Calculated properties

Crystal & Case & Method & Remark & Result \\
\hline
gas-phase formation of RuO(OOH)F₃ and HF from RuOF₄ and H₂O₂ by protonolysis & - & transition-state theory with Eckart tunneling on CCSD(T)//ωB97X-D3(BJ) & the same calculation in ωB97M-V missed its lab check on rates; its basis overbinds saddles with such heavy atoms, so the barrier is probably too low & log10 of the rate constant in cm³ molecule⁻¹ s⁻¹ (100 °C, high-pressure limit) -14.0; log10 of the rate constant in cm³ molecule⁻¹ s⁻¹ (200 °C, high-pressure limit) -14.0; log10 of the rate constant in cm³ molecule⁻¹ s⁻¹ (300 °C, high-pressure limit) -14.0; log10 of the rate constant in cm³ molecule⁻¹ s⁻¹ (400 °C, high-pressure limit) -14.0 \\
MgZnO₂ (Pmc2₁) with 6.25% Cl substitution for O (2.6×10²¹ cm⁻³) & ordered alloy, periodic array of neutral dopants, site beside 2 Mg and 2 Zn, at the undoped r2SCAN lattice, site symmetry m, no spin-orbit coupling & DFT-r2SCAN & not checked against measurements; another form is close in energy, and other methods may prefer it & shift of the valence band edge on doping (aligned at the host's cores) -0.119 eV; spectral weight kept by the valence band edge 88 %; share of the valence band edge on Cl 1.0 %; shift of the conduction band edge on doping (aligned at the host's cores) 0.032 eV; spectral weight kept by the conduction band edge 96 %; share of the conduction band edge on Cl 3.1 % \\